DFT results

| Crystal | Symmetry | Case | Functional | Remark | Result | expt. |
|---|---|---|---|---|---|---|
| Sr3Rh2S7 | I4/mmm | - | optB88-vdW | - | calculated band gap 0.00 eV | - |
| Sc2InN3 | P-3m1, no. 164 | +2% isotropic strain within the (10-10) plane | r2SCAN | - | static permittivity 51.5 | - |
| Cs2Pb2Br3I3 | Cmmm | - | LAK | - | mean electron mass 0.19 electron masses | - |
| MgSnO2 | P4mm, no. 99 | - | rev-vdW-DF2 | - | calculated band gap 1.31 eV | - |
| NbSiC2 | P3m1, no. 156 | - | MACE-MPA-0 (machine-learned potential) | without LO-TO splitting | top optical phonon 528 cm⁻¹ | - |
| TiO | P-6m2 | - | PBEsol | - | energy of formation -2.65 eV per atom | TiO (phase not stated): formation enthalpy -542.7 kJ/mol (298.15 K) |
| Hf5SiN8 | F-43m, no. 216 | - | SCAN | - | mean electron mass 0.30 electron masses | - |
| ReSeTe | P-3m1, no. 164 | - | RPBE | - | density of states within about 0.2 eV of the Fermi level 0.757 states/eV per atom | - |